With transition-state theory on r²SCAN+rVV10, we obtain for the reaction RuO4 → RuO3* + O* at a full inhibitor layer of N,N-dimethylaniline (bound by PhNMe2 → C8H10N* + ½ H2; 1.9 per nm²) on bare Ru(0001) (1.57 nm² cell, gas at 10 Pa) (remark: not checked against measurements; from a constrained structure, not a true saddle; other bonds change too; the inhibitors move aside, over an unknown barrier; with estimated vibrations) an Ea(from adsorbed state, 250 °C) in the Arrhenius rate law of 0.07 eV, a log10 of the first-order pre-exponential factor for reaction of the adsorbed species in s⁻¹ at 250 °C of 13.2, a log10 of the forward rate constant from the adsorbed state (s⁻¹) at 250 °C of 12.5, a log10(k_rev/s⁻¹) at 250 °C of -1.2 and a log10 of the probability of reaction per gas-surface collision at 250 °C of 0.0.

With transition-state theory on HSE06-D3(BJ)//r²SCAN+rVV10, we obtain for the reaction O-H* + MoCl5 → O-MoCl4* + HCl on SiOCH, modeled as methylated amorphous SiO₂ with 2.8 Si-CH₃ and 1.4 OH per nm² (1.45 nm² cell, gas at 10 Pa) (remark: r2SCAN+rVV10 missed its lab check on sticking probabilities; one patch of a glass that a learned potential made; the slab may have a lower form) an Ea(from adsorbed state, 250 °C) in the Arrhenius rate law of 0.51 eV, a log10 of the forward rate constant from the adsorbed state (s⁻¹) at 250 °C of 7.5, a log10(k_rev/s⁻¹) at 250 °C of 5.4 and a log10 of the probability of reaction per gas-surface collision at 250 °C of -2.6.

With transition-state theory on r²SCAN+rVV10, we obtain for the reaction [C4H9N]H* + Ru(EtCp)2 → [C4H9N]Ru(EtCp)* + EtCpH (Ru(EtCp)2 = bis(ethylcyclopentadienyl)ruthenium) at a full inhibitor layer of butylamine (bound by BuNH2 → C4H10N* + ½ H2; 5.6 per nm²), less one molecule per cell, on clean TiN(100) (1.78 nm² cell, gas at 10 Pa) (remark: not checked against measurements; a lower path may exist; from a constrained structure, not a true saddle; with estimated vibrations) an Ea(from adsorbed state, 250 °C) in the Arrhenius rate law of 6.17 eV, a log10 of the first-order pre-exponential factor for reaction of the adsorbed species in s⁻¹ at 250 °C of 13.5, a log10 of the forward rate constant from the adsorbed state (s⁻¹) at 250 °C of -46.0 and a log10 of the probability of reaction per gas-surface collision at 250 °C of -56.7.

Calculations on the reaction [C6H17N2Si]* + Mo(NtBu)2(NMe2)2 → NMe2* + [C6H17N2Si]Mo(NtBu)2(NMe2)* (Mo(NtBu)2(NMe2)2 = bis(tert-butylimido)bis(dimethylamido)molybdenum) at a full inhibitor layer of bis(dimethylamino)dimethylsilane (bound by SiMe2(NMe2)2 → SiC6H17N2* + ½ H2; 2.0 per nm²) on clean Mo(110) (1.54 nm² cell, gas at 10 Pa) with transition-state theory on optB88-vdW//r²SCAN+rVV10 (remark: not checked against measurements; a higher saddle may lie on the way; from a constrained structure, not a true saddle; with estimated vibrations) yield an Ea(from adsorbed state, 250 °C) in the Arrhenius rate law of 3.33 eV, a log10 of the forward rate constant from the adsorbed state (s⁻¹) at 250 °C of -22.6, a log10(k_rev/s⁻¹) at 250 °C of -3.1 and a log10 of the probability of reaction per gas-surface collision at 250 °C of -33.5.

Calculations on the reaction N-H* + GeH4 → N-GeH3* + H2 on a-Si₃N₄ surface bearing 4.3 NH₂ groups and 4.3 NH groups per nm² (1.16 nm² cell, gas at 10 Pa) with transition-state theory on ωB97M-V//r²SCAN+rVV10 (remark: r2SCAN+rVV10 missed its lab check on sticking probabilities; its edge-sharing tetrahedra may be unusually reactive; one patch of a glass that a learned potential made; the slab has a lower form) yield an Ea(from adsorbed state, 250 °C) in the Arrhenius rate law of 1.98 eV, a log10 of the forward rate constant from the adsorbed state (s⁻¹) at 250 °C of -7.9, a log10(k_rev/s⁻¹) at 250 °C of -7.4 and a log10 of the probability of reaction per gas-surface collision at 250 °C of -19.8.

Calculations on the reaction O-H* + MoO2Cl2 → O-MoO2Cl* + HCl at a full inhibitor layer of trimethoxy(propyl)silane (bound by Si(nPr)(OMe)3 + H* → SiC5H13O2* + CH4O; 2.0 per nm²), less one molecule per cell, on a-TiO₂ (4.1 OH/nm²) (1.46 nm² cell, gas at 10 Pa) with transition-state theory on ωB97M-V//r²SCAN+rVV10 (remark: not checked against measurements; one patch of a glass that a learned potential made; with estimated vibrations) yield an Ea(from adsorbed state, 400 °C) in the Arrhenius rate law of 1.17 eV, a log10 of the forward rate constant from the adsorbed state (s⁻¹) at 400 °C of 4.1, a log10(k_rev/s⁻¹) at 400 °C of 9.5, an Arrhenius activation energy of the gaseous product's desorption step, 400 °C of 0.32 eV, a log10 of the desorption rate constant of the gaseous product in s⁻¹ at 400 °C of 12.6 and a log10 of the probability of reaction per gas-surface collision at 400 °C of -3.7.

With transition-state theory on rev-vdW-DF2//r²SCAN+rVV10, we obtain for the reaction MoCl5 → MoCl4* + Cl* at a full inhibitor layer of trimethoxy(propyl)silane (bound by Si(nPr)(OMe)3 → SiC5H13O2* + CH2O* + ½ H2; 2.0 per nm²), less one molecule per cell, on clean W(110) (1.48 nm² cell, gas at 10 Pa) (remark: not checked against measurements; from a constrained structure, not a true saddle; its electronic state is in doubt; other bonds change too; the reference layer relaxed to a lower form; with estimated vibrations) an Ea(from adsorbed state, 400 °C) in the Arrhenius rate law of 0.57 eV, a log10 of the forward rate constant from the adsorbed state (s⁻¹) at 400 °C of 9.0 and a log10 of the site-normalised forward rate (s⁻¹) at 400 °C, reverse step neglected of 4.1.

Calculations on the reaction [C8H17S]* + Ru(EtCp)2 → EtCp* + [C8H17S]Ru(EtCp) (Ru(EtCp)2 = bis(ethylcyclopentadienyl)ruthenium) at a full inhibitor layer of 1-octanethiol (bound by OctSH → C8H17S* + ½ H2; 6.1 per nm²) on bare Cu(111) (1.48 nm² cell, gas at 10 Pa) with transition-state theory on rev-vdW-DF2//r²SCAN+rVV10 (remark: not checked against measurements; an inhibitor lifts off the surface, over an unknown barrier; from a constrained structure, not a true saddle; with estimated vibrations) yield an Ea(from adsorbed state, 250 °C) in the Arrhenius rate law of 8.75 eV, a log10 of the forward rate constant from the adsorbed state (s⁻¹) at 250 °C of -70.4 and a log10 of the probability of reaction per gas-surface collision at 250 °C of -85.6.

Calculations on the reaction Ru(tmm)(CO)3 → Ru(tmm)(CO)2* + CO (Ru(tmm)(CO)3 = tricarbonyl(trimethylenemethane)ruthenium) on Ru(0001) surface covered by disordered RuO₂ with 3.8 OH/nm² (Ru native-oxide model) (1.57 nm² cell, gas at 10 Pa) with transition-state theory on r²SCAN+rVV10 (remark: this method missed its lab check on sticking probabilities; includes a change of the surface's moments; one patch of a glass that a learned potential made; other bonds change too; the adsorbed molecule has a nearly broken bond; with estimated vibrations) yield an Ea(from adsorbed state, 250 °C) in the Arrhenius rate law of 1.43 eV, a log10 of the first-order pre-exponential factor for reaction of the adsorbed species in s⁻¹ at 250 °C of 14.5 and a log10 of the forward rate constant from the adsorbed state (s⁻¹) at 250 °C of 0.7.

With transition-state theory on r²SCAN+rVV10, we obtain for the reaction OH* + triazole → C2H2N3* + H2O (triazole = 1,2,4-triazole) on a-Al₂O₃ (7.2 OH/nm²) (1.11 nm² cell, gas at 10 Pa) (remark: this method missed its lab check on sticking probabilities; a lower path may exist; includes a surface proton's move; one patch of a glass that a learned potential made; other bonds change too; the slab has a lower form) an Ea(from adsorbed state, 250 °C) in the Arrhenius rate law of 1.07 eV, a log10 of the first-order pre-exponential factor for reaction of the adsorbed species in s⁻¹ at 250 °C of 12.1 and a log10 of the forward rate constant from the adsorbed state (s⁻¹) at 250 °C of 1.8.

With transition-state theory on ωB97M-V//r²SCAN+rVV10, we obtain for the reaction O-H* + RuCp2 → O-Ru(C5H5)* + CpH (RuCp2 = bis(cyclopentadienyl)ruthenium) on a-HfO₂ (6.7 OH/nm²) (1.19 nm² cell, gas at 10 Pa) (remark: r2SCAN+rVV10 missed its lab check on sticking probabilities; one patch of a glass that a learned potential made) an Ea(from adsorbed state, 250 °C) in the Arrhenius rate law of 2.42 eV, a log10 of the forward rate constant from the adsorbed state (s⁻¹) at 250 °C of -11.5, a log10(k_rev/s⁻¹) at 250 °C of 6.9 and a log10 of the probability of reaction per gas-surface collision at 250 °C of -17.8.

With transition-state theory on r²SCAN+rVV10, we obtain for the reaction O-H* + Mo(C6H6)2 → O-Mo(C6H6)(C6H6·H)* on amorphous Ta2O5 with 4.7 OH per nm² (1.27 nm² cell, gas at 10 Pa) (remark: this method missed its lab check on sticking probabilities; a lower path may exist; one patch of a glass that a learned potential made; the slab has a lower form) an Ea(from adsorbed state, 250 °C) in the Arrhenius rate law of 1.13 eV, a log10 of the first-order pre-exponential factor for reaction of the adsorbed species in s⁻¹ at 250 °C of 11.9, a log10 of the forward rate constant from the adsorbed state (s⁻¹) at 250 °C of 1.0 and a log10(k_rev/s⁻¹) at 250 °C of 2.0.